DFT results

Calculations on CsSrNdBr6 (space group P-31c, trigonal) with r2SCAN+rVV10 (remark: 4f levels left out) yield an E above hull of 69 meV per atom and a mass per unit volume of 3.67 g/cm³.
Calculations on Ra4AsI5 (space group Immm, orthorhombic) with r2SCAN+rVV10 yield an E above hull of 68 meV per atom, a cohesive energy per atom of 3.52 eV per atom, a mass per unit volume of 5.43 g/cm³ and a formation enthalpy with spin-orbit coupling of -1.808 eV per atom.